Simulation summary

PbSbNO₂ (Ima2)
functional: DFT (PBEsol)
remark: doubtful: the gap is so narrow that the bands may be inverted
hole mass (harmonic mean over directions): 0.596 m_e

CdScGaSe₂Te₂ (C2)
functional: r2SCAN meta-GGA
remark: doubtful
hole mass (harmonic mean over directions): 0.930 m_e